Calculated properties

r²SCAN gives monoclinic RbSnCl2I(110) surface [P2_1/m] (9.2 Å film) an ionization potential of 6.38 eV.
v2-sregTM gives a (110) slab of RuPdGa2 (about 9 Å thick, with Sn for the outermost Ga) a density of electronic states g(E) within roughly 0.2 eV on either side of the Fermi level of 0.424 states/eV per atom.